DFT results

optB88-vdW//rev-vdW-DF2 run on Me-amd adsorbed on Ni(111), Me-amd: N,N'-dimethylacetamidinate (remark: the same calculation in rev-vdW-DF2 missed its lab check) finished: formation energy w.r.t. CH4(g) + NH3(g) + H2(g) = 3.05 eV
transition-state theory on PBEsol run on single Co adatom on the Co/Ru(0001) surface alloy with 25% Co in the top layer (remark: not checked against measurements; the added element's arrangement is assumed) finished: hopping rate per path in the easiest direction at 25 °C = 350000 s⁻¹, hopping rate per path in the easiest direction at 100 °C = 8.8e+06 s⁻¹, hopping rate per path in the easiest direction at 250 °C = 3.4e+08 s⁻¹, hopping rate per path in the easiest direction at 400 °C = 2.6e+09 s⁻¹
transition-state theory on HSE06-D3(BJ)//r2SCAN+rVV10 run on amorphous SiO2 with 4.1×10¹⁴ OH/cm², MoOCl4 adsorbed on a full inhibitor layer of bis(dimethylamino)dimethylsilane (bound by SiMe2(NMe2)2 + H* → SiC4H12N* + C2H7N; 2.1 per nm²), surface cell area 1.45 nm² (remark: not checked against measurements; one patch of a glass that a learned potential made; the adsorbed precursor is ionized, so this holds only at about one per cell; the slab has a lower form; with estimated vibrations) finished: Arrhenius Ea for molecular desorption at 400 °C = 0.77 eV, log10[k_des,mol (s⁻¹)] at 250 °C = 9.1, log10[k_des,mol (s⁻¹)] at 400 °C = 10.8, log10[k_des,mol (s⁻¹)] at 550 °C = 11.9
DD-r2SCAN run on monoclinic zirconia, V_O–Cl_O complex, most stable configuration of each charge state (remark: not checked against measurements) finished: lowest principal elastic dipole moment at charge +3 and EF = Ev (positive sign: defect expands the lattice) = 6.9 eV, intermediate principal component of the defect elastic dipole in charge state +3, Fermi energy at the valence-band maximum, positive for a defect that expands the host = 11.2 eV, elastic dipole tensor, max. principal value (q = +3, EF at VBM, > 0 for expansion) = 17.4 eV
r2SCAN+rVV10 run on Hf0.5Zr0.5O2 in the orthorhombic Pbcn structure with 6.25% Sc on the cation sublattice and 1.56% charge-compensating vacancies on the O sublattice, in-plane lattice fixed to the polar phase's (001) plane at -3% biaxial strain, most stable orientation of this phase, one Hf15Zr15Sc2O63 special quasirandom structure finished: average Bader charge of Sc = 2.11 e, average Bader charge of Hf = 2.72 e, average Bader charge of Zr = 2.69 e, average Bader charge of O = -1.36 e
PBE0-D3(BJ) run on gaseous Mo(C2H4)(CO)5 finished: shortest Mo-C bond length (center to ligand) = 1.994 angstrom, maximum Mo-C distance between the central atom and its ligands = 2.424 angstrom, intrinsic atomic orbital charge on the central Mo = 0.28 e, q_Bader(Mo), central atom = 1.30 e
HSE06-D3(BJ)//r2SCAN+rVV10 run on bare (10-10) surface of wurtzite ZnO, reaction ZnCl2(PMe3)* + 2 H* (on O) → Zn vacancy holding 2 H + ZnCl2(PMe3)(g) at a top Zn atom (originally bonded to 3 O), 1.34 nm² supercell (remark: not checked against measurements; a state may be metastable) finished: desorption energy (E_des) of the etch product = 3.47 eV
r2SCAN+rVV10 run on clean CoSi2(111) surface with Si–Co–Si trilayer termination, C atom (bonded to H and 2 C, and to Si and Co of the surface; one of 6 alike) of intact adsorbed benzene, surface concentration Γ = 0.91 nm⁻² finished: internuclear distance of the carbon-hydrogen bond = 1.09 angstrom, shortest C–C bond length = 1.47 angstrom, longest C–C bond = 1.54 angstrom, C–Si bond length to the surface = 2.07 angstrom, C–Co bond length to the surface = 2.14 angstrom, height along the surface normal, measured from the adsorbate-free slab's topmost heavy atom = 1.5 angstrom
rev-vdW-DF2 run on clean Si(111)-2×2 with adatoms, band of the rock of SiH3 bonded to Si (4 modes per cell) at the reacting site after the step Si2H6(g) → SiH3* + SiH3* (at an adatom and the nearest rest atom (bare Si and bare Si)), 1.5 nm² surface cell (remark: the product may have lower forms) finished: intensity-weighted band centre (harmonic) = 479 1/cm
ωB97M-V/SMD//B3LYP-D4 run on aqueous cleavage of the Si-O bond of Si(CH2Cl)(OH)2-OSiH3 (a cluster model of a low-k film or a silane's monolayer) by acid hydrolysis with H3O⁺, extra explicit waters: 3, etchant: 1 M, mechanism: associative, path: alternative to the lowest found (remark: this method missed its lab check; probably too high, as the hydronium must stay beside the bond) finished: Gibbs free energy of activation ΔG‡ at 25 °C for the greatest climb from the reactants or any previously reached minimum = 102.1 kJ/mol
CCSD(T)//ωB97X-D3(BJ) run on the gas-phase ion-pair formation e⁻ + NSi2H6 → SiH3N⁺ (rearranged) + SiH3⁻ + e⁻, parent molecule: disilylaminyl radical (remark: not checked against measurements) finished: thermochemical threshold at 0 K = 9.68 eV
r2SCAN+rVV10 run on single Al atom on freestanding pristine monolayer MoS2 in the 1H phase, at the relaxed adatom position (remark: the spin state depends on the k-mesh) finished: Hirshfeld moment on Al = 0.00 μ_B, total spin magnetic moment = 1 μ_B
CCSD(T)//ωB97X-D3(BJ) run on gas-phase dissociative ionization e⁻ + c-C4H8 → C4H7 (SMILES [CH]1CCC1) + H⁺ + 2 e⁻, parent molecule: cyclobutane finished: thermochemical threshold at 0 K = 17.83 eV
scalar-relativistic CCSD(T) run on single gas-phase pair of neutral F and S atoms, state: lowest found, energy reference: free atoms (remark: not checked against measurements) finished: interaction potential at an internuclear distance of 0.8 Å = 71.64 eV, interaction potential at an internuclear distance of 0.9 Å = 37.70 eV, interaction potential at an internuclear distance of 1 Å = 18.75 eV, interaction potential at an internuclear distance of 1.1 Å = 8.141 eV, interaction potential at an internuclear distance of 1.2 Å = 2.229 eV, interaction potential at an internuclear distance of 1.3 Å = -0.986 eV
transition-state theory on r2SCAN+rVV10 (no better than guessing on published processes) run on Ru(0001) (bare) versus SiOCH, represented by methylated amorphous SiO2 with 2.8 Si–CH3 and 1.4 OH per nm², initial uptake of bis(acetylacetonato)dicarbonylruthenium after the inhibitor (dimethylamino)trimethylsilane (100 Pa; a full layer wherever it stays), precursor pressure of 10 Pa (remark: this method missed its lab check on sticking probabilities; first steps on ideal surfaces, not a film's selectivity; one patch of a glass that a learned potential made; the limits are for a further step that takes 1 s or no time; the slab may have a lower form; this approach missed its lab check on selectivity; uptake on Ru(0001) is rough; uptake on SiOCH is rough) finished: log10 uptake-rate ratio, Ru(0001) over SiOCH, at 150 °C (lower bound) = 15.8, log10 uptake-rate ratio, Ru(0001) over SiOCH, at 250 °C (lower bound) = 12.7, log10 uptake-rate ratio, Ru(0001) over SiOCH, at 350 °C (lower bound) = 9.0, maximum log10 ratio of uptake rates, Ru(0001) over SiOCH, at 150 °C (upper bound) = 22.6, maximum log10 ratio of uptake rates, Ru(0001) over SiOCH, at 250 °C (upper bound) = 16.6, maximum log10 ratio of uptake rates, Ru(0001) over SiOCH, at 350 °C (upper bound) = 13.9
r2SCAN-D4/SMD//B3LYP-D4 run on the aqueous cleavage of the Si-N bond of Si(NH2)2F-NHSiH3 (a cluster model of silicon nitride) by water (helped by HF), 3 further explicit waters, etchant at 1 mol/L, associative path (remark: this method missed its lab check; the change with temperature is unreliable; ωB97M-V's Si-N barriers are far below those from measured etch rates) finished: log10 of the Eyring rate constant per bond (s⁻¹) at 80 °C and 1 M etchant = 7.5